DFT results

Crystal	Symmetry	Case	Method	Remark	Result
β-MgMoO4	C2/m	Ag substituting for Mo (site 1 of 2), 1 in 4	mBJ	-	net spin magnetisation per cell 3 μB; max. atomic spin moment ms 0.753 μB
TeAs2	P-3m1	Sb_As center (site 3 of 3), site fraction 1/42	rVV10	-	theoretical E_LUMO − E_HOMO 0.000 eV
(0001)-oriented MgNi3 surface	P6_3/mmc	thickness t = 8.2 Å	DFT-LDA	-	electronic DOS in a window of about ±0.2 eV centered on the Fermi energy 1.333 states/eV per atom; DOS spin polarization near EF -53.61 %; max. atomic spin moment ms 0.443 μB
BaPd2Ga	R-3m	-	DFT (PBEsol)	without LO-TO splitting	highest-frequency Γ mode without LO–TO splitting 202 cm^-1
Ti3Zn3N	Fd-3m	B_N center, site fraction 1/4	HSE06 hybrid DFT	-	ΔE_sub 2.9 eV
(1 0 0)-oriented Mn3Co4Ga surface	I4/mmm	thickness t = 4.0 Å	r2SCAN+rVV10	doubtful: it includes the strain energy of another functional's geometry	specific surface energy 2.3 J/m2
NpPd5Al2	I4/mmm	In substituting for Al, 25% In	r2SCAN meta-GGA	not the ground state; doubtful: the cell isn't fully relaxed	electronic DOS in a window of about ±0.4 eV centered on the Fermi energy 0.487 states/eV per atom; DOS spin polarization near EF 43.17 %; net spin magnetisation per cell 7.566 μB; max. atomic spin moment ms 3.726 μB
(1 1 0)-oriented B2 SmTl surface	-	thickness t = 11.0 Å	DFT (PBEsol)	-	electronic DOS in a window of about ±0.2 eV centered on the Fermi energy 5.431 states/eV per atom; DOS spin polarization near EF 87.50 %; max. atomic spin moment ms 5.829 μB
MgZnGa6	P4/mmm	Sn_Ga center (next to 8 Ga, 2 Mg and 2 Zn), site fraction 1/24	HISS	-	electronic DOS in a window of about ±0.4 eV centered on the Fermi energy 0.300 states/eV per atom
(0 0 1)-oriented Fe5Al6 surface	Immm	thickness t = 17.7 Å	MGGAC	doubtful	work function Φ 4.7 eV
OsO2Cl2	I4/mmm	sheet, 3 layers	PBEsol+SOC	-	max. abs. orbital moment on a single atom 0.007 μB
perovskite lanthanum indate	-	-	MACE-MPA-0 (machine-learned potential)	-	E_f -2.7 eV atom⁻¹